Computed values

formula, space group, system, functional, ⟨d(N–Hf)⟩ over 4 Hf neighbors of the defect N [Å]
monoclinic HfO2, P21/c, "N on O's site, charge -1, at a 4-fold site of O, C1 symmetry", RPBE at r2SCAN's lattice, 2.134